When the gas-phase dissociative ionization e⁻ + Ge(O)Me → GeMe⁺ + O + 2 e⁻ is calculated with PBE0-D3(BJ)//ωB97X-D3(BJ) (remark: not checked against measurements), the thermodynamic energy threshold E$_{thr}$ at 0 K is 11.58 eV.

When HOPO$_2$OH⁻ formation from gaseous H$_3$PO$_4$ by electron-induced ion-pair dissociation with loss of H⁺ (parent molecule: phosphoric acid) is calculated with ωB97M-V//ωB97X-D3(BJ) (remark: not checked against measurements), the thermodynamic energy threshold E$_{thr}$ at 0 K is 14.09 eV.

When the formation of the SiH$_3$⁺/SeH⁻ ion pair in electron collisions with free SeH(SiH$_3$) molecules is calculated with ωB97M-V//ωB97X-D3(BJ) (remark: not checked against measurements), the thermodynamic energy threshold E$_{thr}$ at 0 K is 9.11 eV.

We ran ωB97M-V//ωB97X-D3(BJ) on the gas-phase ion-pair formation e⁻ + TiCl3(acac) → TiCl3⁻ + acac⁺ (rearranged) + e⁻ (acac: acetylacetonato) (remark: not checked against measurements; far from the other functionals) and found that its thermodynamic energy threshold E$_{thr}$ at 0 K is 9.69 eV.

When the gas-phase dissociative electron attachment e⁻ + SiMe3(OiPr) → SiMe2(OiPr) + CH3⁻ is calculated with r2SCAN-D4//ωB97X-D3(BJ) (remark: not checked against measurements), the thermodynamic energy threshold E$_{thr}$ at 0 K is 3.78 eV.

When the gas-phase dissociative ionization e⁻ + SnMe3(iPr) → SnMe2(iPr)⁺ + CH3 + 2 e⁻ is calculated with r2SCAN-D4//ωB97X-D3(BJ) (remark: not checked against measurements), the thermodynamic energy threshold E$_{thr}$ at 0 K is 8.96 eV.

We ran PBE0-D3(BJ)//ωB97X-D3(BJ) on dissociative electron ionisation of an isolated RhHCl molecule giving neutral RhH, Cl⁺ and 2 outgoing electrons (remark: not checked against measurements) and found that its thermodynamic energy threshold E$_{thr}$ at 0 K is 16.14 eV.

We ran PBE0-D3(BJ)//ωB97X-D3(BJ) on the gas-phase dissociative ionization e⁻ + RuCp(allyl)(CO) → Ru(allyl)(CO) + Cp⁺ + 2 e⁻ (remark: not checked against measurements) and found that its thermodynamic energy threshold E$_{thr}$ at 0 K is 12.44 eV.

We ran CCSD(T)//ωB97X-D3(BJ) on the gas-phase ion-pair formation e⁻ + AlH3(PMe3) → AlH2(PMe3)⁺ + H⁻ + e⁻ (remark: not checked against measurements) and found that its thermodynamic energy threshold E$_{thr}$ at 0 K is 8.14 eV.

When the gas-phase dissociative ionization e⁻ + CH3CO → CH2=C=O + H⁺ + 2 e⁻ (parent molecule: acetyl radical) is calculated with ωB97M-V//ωB97X-D3(BJ) (remark: not checked against measurements), the thermodynamic energy threshold E$_{thr}$ at 0 K is 15.21 eV.

We ran r2SCAN-D4//ωB97X-D3(BJ) on the GeO + Cl⁻ channel of DEA to gaseous GeOCl (remark: not checked against measurements) and found that its thermodynamic energy threshold E$_{thr}$ at 0 K is -1.87 eV.

We ran B2GP-PLYP-D3(BJ)//ωB97X-D3(BJ) on the gas-phase dissociative electron attachment e⁻ + SiH3(NEtMe) → SiH3⁻ + NEtMe (remark: not checked against measurements) and found that its thermodynamic energy threshold E$_{thr}$ at 0 K is 2.52 eV.

We ran B2GP-PLYP-D3(BJ)//ωB97X-D3(BJ) on the gas-phase dissociative ionization e⁻ + GeCl(OH)2 → Ge(OH)2⁺ + Cl + 2 e⁻ (remark: not checked against measurements) and found that its thermodynamic energy threshold E$_{thr}$ at 0 K is 11.49 eV.

We ran PBE0-D3(BJ)//ωB97X-D3(BJ) on the TaS⁻ + S dissociation channel of electron attachment to an isolated TaS$_2$ molecule (remark: not checked against measurements) and found that its thermodynamic energy threshold E$_{thr}$ at 0 K is 4.14 eV.

When the gas-phase ion-pair formation e⁻ + InMe(hfac) → InMe⁺ + hfac⁻ + e⁻ (hfac: hexafluoroacetylacetonato) is calculated with r2SCAN-D4//ωB97X-D3(BJ) (remark: not checked against measurements), the thermodynamic energy threshold E$_{thr}$ at 0 K is 6.14 eV.

When the gas-phase EI fragmentation HfCl(NH$_2$)$_2$ + e⁻ → [Hf(NH$_2$)$_2$]⁺ + Cl + 2e⁻ is calculated with CCSD(T)//ωB97X-D3(BJ) (remark: not checked against measurements), the thermodynamic energy threshold E$_{thr}$ at 0 K is 11.54 eV.

When the gas-phase ion-pair formation e⁻ + Ga(C5Me5)Me2 → GaMe2⁺ + C5Me5⁻ + e⁻ is calculated with r2SCAN-D4//ωB97X-D3(BJ) (remark: not checked against measurements), the thermodynamic energy threshold E$_{thr}$ at 0 K is 7.36 eV.

We ran PBE0-D3(BJ)//ωB97X-D3(BJ) on the gas-phase dissociative ionization e⁻ + SnCl4(py) → SnCl3(py) + Cl⁺ + 2 e⁻ (py: pyridine) (remark: not checked against measurements) and found that its thermodynamic energy threshold E$_{thr}$ at 0 K is 16.26 eV.

We ran B2GP-PLYP-D3(BJ)//ωB97X-D3(BJ) on the gas-phase dissociative ionization e⁻ + B(OEt) → B⁺ + OEt + 2 e⁻ (remark: not checked against measurements; a structure keeps a stray imaginary mode) and found that its thermodynamic energy threshold E$_{thr}$ at 0 K is 14.67 eV.

We ran PBE0-D3(BJ)//ωB97X-D3(BJ) on the gas-phase ion-pair formation e⁻ + AlCl2(SMe) → AlCl(SMe)⁺ + Cl⁻ + e⁻ (remark: not checked against measurements) and found that its thermodynamic energy threshold E$_{thr}$ at 0 K is 8.67 eV.

When the gas-phase dissociative electron attachment e⁻ + GeH2(iBu) → GeH2⁻ + iBu is calculated with PBE0-D3(BJ)//ωB97X-D3(BJ) (remark: not checked against measurements), the thermodynamic energy threshold E$_{thr}$ at 0 K is 0.95 eV.

We ran ωB97M-V//ωB97X-D3(BJ) on dissociative electron ionisation of an isolated Zn(SiCl$_3$)Cl molecule giving neutral Zn(SiCl$_3$), Cl⁺ and 2 outgoing electrons (remark: not checked against measurements) and found that its thermodynamic energy threshold E$_{thr}$ at 0 K is 17.48 eV.

When the SnCl(NH$_2$) + Cl⁻ channel of DEA to gaseous SnCl$_2$(NH$_2$) is calculated with CCSD(T)//ωB97X-D3(BJ) (remark: not checked against measurements), the thermodynamic energy threshold E$_{thr}$ at 0 K is -1.67 eV.

When the gas-phase dissociative ionization e⁻ + SiH2(NMe2) → SiH2⁺ + NMe2 + 2 e⁻ is calculated with ωB97M-V//ωB97X-D3(BJ) (remark: not checked against measurements), the thermodynamic energy threshold E$_{thr}$ at 0 K is 11.91 eV.

We ran ωB97M-V//ωB97X-D3(BJ) on the gas-phase ion-pair formation e⁻ + GeH2(OMe)2 → GeH(OMe)2⁺ + H⁻ + e⁻ (remark: not checked against measurements) and found that its thermodynamic energy threshold E$_{thr}$ at 0 K is 9.75 eV.

When the gas-phase dissociative ionization e⁻ + SnO(OH)2 → SnO(OH) + OH⁺ + 2 e⁻ is calculated with r2SCAN-D4//ωB97X-D3(BJ) (remark: not checked against measurements), the thermodynamic energy threshold E$_{thr}$ at 0 K is 15.86 eV.

When the gas-phase ion-pair formation e⁻ + Ru(PhEt)(dmbd) → Ru(dmbd)⁻ + PhEt⁺ + e⁻ (PhEt: ethylbenzene, dmbd: 2,3-dimethylbutadiene) is calculated with ωB97M-V//ωB97X-D3(BJ) (remark: not checked against measurements), the thermodynamic energy threshold E$_{thr}$ at 0 K is 11.45 eV.

We ran B2GP-PLYP-D3(BJ)//ωB97X-D3(BJ) on the gas-phase dissociative ionization e⁻ + MoO2Cl(OMe) → MoO2Cl⁺ + OCH3 + 2 e⁻ (remark: not checked against measurements) and found that its thermodynamic energy threshold E$_{thr}$ at 0 K is 13.42 eV.

When the gas-phase dissociative ionization e⁻ + ScCl3(PH3) → ScCl2(PH3)⁺ + Cl + 2 e⁻ is calculated with PBE0-D3(BJ)//ωB97X-D3(BJ) (remark: not checked against measurements), the thermodynamic energy threshold E$_{thr}$ at 0 K is 11.46 eV.

When the gas-phase dissociative electron attachment e⁻ + Ir(C4H6) → Ir⁻ + 1,3-C4H6 (ligand: butadiene) is calculated with CCSD(T)//ωB97X-D3(BJ) (remark: not checked against measurements; some of this molecule's thresholds have a large triples correction), the thermodynamic energy threshold E$_{thr}$ at 0 K is 0.63 eV.

We ran B2GP-PLYP-D3(BJ)//ωB97X-D3(BJ) on the FeF + O⁻ channel of DEA to gaseous FeOF (remark: not checked against measurements; a ground state's spin is unsure) and found that its thermodynamic energy threshold E$_{thr}$ at 0 K is 3.04 eV.

We ran CCSD(T)//ωB97X-D3(BJ) on dissociative ionization of gaseous TiH$_3$Cl by electron impact to give rearranged TiH$_3$⁺, neutral Cl and 2 outgoing electrons (remark: not checked against measurements; a large triples correction) and found that its thermodynamic energy threshold E$_{thr}$ at 0 K is 11.80 eV.